HSE06 predicts that monoclinic Na$_{3}$Ce$_{2}$YS$_{6}$ [C2/m] has a theoretical minimum vertical gap between the valence and conduction bands of 2.92 eV.
HSE06 predicts that monoclinic Na$_{3}$NdPm$_{2}$Te$_{6}$ [C2/m] (remark: 4f levels left out) has a theoretical minimum vertical gap between the valence and conduction bands of 2.28 eV, a theoretical E$_{g}$^SOC of 1.42 eV and a theoretical lowest direct bandgap including spin-orbit interaction of 2.15 eV.
HSE06 predicts that rhombohedral Na$_{2}$CeTeO$_{6}$ [R$\bar{3}$] has a theoretical minimum vertical gap between the valence and conduction bands of 3.83 eV, a theoretical E$_{g}$^SOC of 3.66 eV and a theoretical lowest direct bandgap including spin-orbit interaction of 3.77 eV.
r2SCAN+U predicts that triclinic MnCr$_{3}$(PO$_{4}$)$_{6}$ [P1] has a theoretical minimum vertical gap between the valence and conduction bands of 0.18 eV.
HSE06 predicts that monoclinic Li$_{2}$Y$_{2}$PaS$_{6}$ [C2/m] has a theoretical minimum vertical gap between the valence and conduction bands of 1.74 eV.
HSE06 gives tetragonal Au$_{2}$Se [P4/nmm] a theoretical minimum vertical gap between the valence and conduction bands of 1.12 eV and a theoretical E$_{g}$^SOC of 0.00 eV.
r2SCAN+rVV10 predicts that hexagonal CsKPo$_{2}$ [P$\bar{6}$m2] has a theoretical minimum vertical gap between the valence and conduction bands of 0.65 eV and a theoretical E$_{g}$^SOC of 0.00 eV.
r2SCAN+rVV10 predicts that rhombohedral CaPb$_{2}$I$_{6}$ [R$\bar{3}$m] has a theoretical minimum vertical gap between the valence and conduction bands of 2.73 eV and a theoretical E$_{g}$^SOC of 1.85 eV.
HSE06 predicts that rhombohedral AlIrF$_{6}$ [R$\bar{3}$] has a theoretical minimum vertical gap between the valence and conduction bands of 4.56 eV, a theoretical E$_{g}$^SOC of 4.23 eV and a theoretical lowest direct bandgap including spin-orbit interaction of 4.33 eV.
HSE06 predicts that triclinic C$_{7}$H$_{15}$N$_{3}$O$_{6}$ [P1] has a theoretical minimum vertical gap between the valence and conduction bands of 6.34 eV and a theoretical E$_{g}$^SOC of 6.31 eV.
r2SCAN gives orthorhombic Rb$_{3}$RuH$_{7}$ [Fmm2] a theoretical minimum vertical gap between the valence and conduction bands of 2.97 eV.
HSE06 predicts that trigonal BaMnTcO$_{6}$ [P312] has a theoretical minimum vertical gap between the valence and conduction bands of 1.98 eV.
HSE06 predicts that triclinic V$_{7}$S$_{8}$ [P$\bar{1}$] has a theoretical minimum vertical gap between the valence and conduction bands of 0.91 eV.
r2SCAN+U predicts that monoclinic ilvaite CaFe$_{3}$Si$_{2}$O$_{8}$(OH) has a theoretical minimum vertical gap between the valence and conduction bands of 1.21 eV.
r2SCAN+rVV10 gives tetragonal Rb$_{2}$Yb$_{2}$SbAs [P4mm] a theoretical minimum vertical gap between the valence and conduction bands of 0.21 eV and a theoretical E$_{g}$^SOC of 0.00 eV.
HSE06 predicts that InOCl [Pmmn] has a theoretical minimum vertical gap between the valence and conduction bands of 4.28 eV and a theoretical E$_{g}$^SOC of 4.01 eV.
r2SCAN predicts that monoclinic PuO(AsO$_{4}$) [C2/c] has a theoretical minimum vertical gap between the valence and conduction bands of 1.29 eV and a theoretical E$_{g}$^SOC of 1.16 eV.
HSE06 predicts that rhombohedral RbBe$_{2}$MoF$_{8}$ [R$\bar{3}$] has a theoretical minimum vertical gap between the valence and conduction bands of 5.36 eV.
HSE06 gives Lu5Y3O12 [I212121] a theoretical minimum vertical gap between the valence and conduction bands of 5.54 eV, a theoretical E$_{g}$^SOC of 5.51 eV and a theoretical lowest direct bandgap including spin-orbit interaction of 5.51 eV.
HSE06 predicts that rhombohedral Cs$_{3}$Tl$_{3}$CdBr$_{8}$ [R$\bar{3}$m] has a theoretical minimum vertical gap between the valence and conduction bands of 4.12 eV, a theoretical E$_{g}$^SOC of 3.84 eV and a theoretical lowest direct bandgap including spin-orbit interaction of 3.84 eV.
GW (G0W0 from r2SCAN) gives tetragonal BaMgO$_{2}$ [P4/nmm] a theoretical minimum vertical gap between the valence and conduction bands of 5.19 eV, a Z factor at the valence band edge of 0.76, a quasiparticle weight at the conduction band minimum of 0.85, a theoretical E$_{g}$^SOC of 5.02 eV and a theoretical lowest direct bandgap including spin-orbit interaction of 5.18 eV.
HSE06 gives hexagonal La$_{2}$O$_{2}$S [P6$_{3}$/mmc] a theoretical minimum vertical gap between the valence and conduction bands of 4.04 eV and a theoretical E$_{g}$^SOC of 3.86 eV.
HSE06 predicts that CsCePdCl6 [C2] has a theoretical minimum vertical gap between the valence and conduction bands of 2.77 eV.
HSE06 gives monoclinic Tl$_{2}$Cd$_{3}$F$_{8}$ [C2/m] a theoretical minimum vertical gap between the valence and conduction bands of 4.40 eV, a theoretical E$_{g}$^SOC of 4.25 eV and a theoretical lowest direct bandgap including spin-orbit interaction of 4.34 eV.
HSE06 predicts that orthorhombic CsTiON [Pca2$_{1}$] has a theoretical minimum vertical gap between the valence and conduction bands of 3.71 eV and a theoretical E$_{g}$^SOC of 3.60 eV.
r2SCAN gives tetragonal Na$_{5}$CuO$_{2}$Te [P4/mmm] a theoretical minimum vertical gap between the valence and conduction bands of 2.01 eV and a theoretical E$_{g}$^SOC of 1.79 eV.
HSE06 predicts that orthorhombic Cs$_{2}$Pt$_{3}$Se$_{4}$ [Fmmm] has a theoretical minimum vertical gap between the valence and conduction bands of 2.31 eV, a theoretical E$_{g}$^SOC of 2.14 eV and a theoretical lowest direct bandgap including spin-orbit interaction of 2.29 eV.
HSE06 gives monoclinic SrAgBiTe$_{3}$ [P2$_{1}$/m] a theoretical minimum vertical gap between the valence and conduction bands of 1.42 eV, a theoretical E$_{g}$^SOC of 0.51 eV and a theoretical lowest direct bandgap including spin-orbit interaction of 0.59 eV.
HSE06 gives RbLa(SO4)2 [P2/c] a theoretical minimum vertical gap between the valence and conduction bands of 7.58 eV and a theoretical E$_{g}$^SOC of 7.50 eV.
HSE06 gives monoclinic Na$_{2}$EuGe$_{6}$O$_{14}$ [C2] a theoretical minimum vertical gap between the valence and conduction bands of 0.57 eV.
HSE06 predicts that triclinic RbPbTiCl$_{6}$ [P1] has a theoretical minimum vertical gap between the valence and conduction bands of 2.74 eV and a theoretical E$_{g}$^SOC of 2.65 eV.
HSE06 predicts that orthorhombic KAgZrSe$_{3}$ [Cmcm] has a theoretical minimum vertical gap between the valence and conduction bands of 1.09 eV and a theoretical E$_{g}$^SOC of 1.05 eV.